Within r2SCAN+rVV10 on rev-vdW-DF2 geometries, an ordered monolayer of the phosphonic acid C8H19O3P (R-PO(OH)2 → RPO3H* + ½ H2, R = octyl) on (111) face of bare gold (3.43 molecules per square nanometre, with 1 in the computational cell) (remark: not checked against measurements; without the herringbone reconstruction) is found to have an average reaction energy per adsorbate (uncoated surface and gas as reference, negative = favourable) of -1.13 eV and a substrate workfunction (WF) before SAM deposition of 5.26 eV.
polar o-Hf₀.₅Zr₀.₅O₂ with 6.25% of the cations replaced by Lu and 1.56% of the O sites left vacant as compensation ((111)-oriented film, ε = -2% (biaxial), one Hf₁₅Zr₁₅Lu₂O₆₃ special quasirandom structure, monodomain, x1 along the long cell axis, x3 along P referenced to fluorite) was studied in r2SCAN+rVV10 (remark: not checked against measurements), where its stiffness coefficient C44 equals 89 GPa, its stiffness coefficient C55 equals 91 GPa and its stiffness coefficient C66 equals 127 GPa.
AlN, layered hexagonal, buckling suppressed by constraint, cation-site dopants Zn (16.7%) and Ti (16.7%) (stress-free, Al₃₂Zn₈Ti₈N₄₈ SQS supercell, one configuration) was studied in r2SCAN+rVV10, where its effective CN of N equals 4.5 and its average bond distance of N to its bonded neighbors equals 1.969 angstrom.
An O atom (bonded to 2 Hf at 1.95 to 1.97 Å with an angle of 108°; 2.7 Å from the defect's centre; 4.3 Å into the monoclinic HfO2(010) from the electrode's outer plane) at interstitial O (2.1 Å into the monoclinic HfO2(010) from the electrode's outer plane) in a stack of HfO₂ (monoclinic, (010) orientation) between TiN(001) electrode layers was studied in r2SCAN ΔSCF (remark: atoms' shifts narrowly missed their lab check; one small model of the interface; the stack has a lower, rebuilt form; includes a wider rearrangement of the stack; atoms move off their sites; the oxide's binding energies are probably too high), where its O 1s binding energy relative to the Fermi level, calibrated to one measured line equals 530.17 eV.
Within PBEsol, W at the Cu(111)/β-Si₃N₄(0001) coincidence interface (one solute per 0.50 nm² of interface, lattice-matched at 9:1 surface cells with a 0° twist, mismatch strain of -0.3% and -0.3% taken up by Si₃N₄) (remark: the same calculation in r2SCAN missed its lab check; an idealized interface, with no sites tried inside the Si3N4; the conductor would break within itself first; the fracture surfaces are metastable) is found to have an effect of solute on work of separation, per solute atom, Rice-Wang (positive = cohesion-enhancing, negative = embrittling), Cu-side fracture surface carrying the solute of 0.51 eV.
Within B3LYP-D4/C-PCM, the second transition state in the aqueous cleavage of the Si-N bond of Si(NH2)3-NH2 (a cluster model of silicon nitride) by water (helped by H2PO4⁻) (3 further explicit waters, etchant at 1 mol/L, associative path; at this point: 2 H transfers) is found to have an internuclear distance of the scissile Si–N bond to the leaving group of 2.022 angstrom and an imaginary-mode frequency νi (magnitude) of 1069 cm^-1.
Within HSE06, an O vacancy holding one H (charge 0; as H on metal; the missing O was bonded to 1 In and 3 Ga; nearest metals Ga at 2.1 Å, In at 2.1 Å, Ga at 2.3 Å, Ga at 2.4 Å and Ga at 3.3 Å) in amorphous indium gallium oxide with an atomic In:Ga ratio of 1:2 (remark: not checked against measurements; a learned potential made the glass) is found to have a relative energy E_rel (zero at the mean of the two neighboring charge states, positive for a never-stable form) of 0.77 eV.
The reaction C4H9S* → C4H9* + S* at a full inhibitor layer of butanethiol (bound by BuSH → C4H9S* + ½ H2; 5.7 per nm²) on bare ruthenium(0001) (1.57 nm² of surface per supercell) was studied in r2SCAN+rVV10, where its dTS(S–C) of the bond cleaved in the reaction equals 2.33 angstrom, its lower bound on the imaginary frequency along the reaction coordinate at the transition state equals 288 cm^-1 and its ZPVE contribution to the activation energy equals -0.06 eV.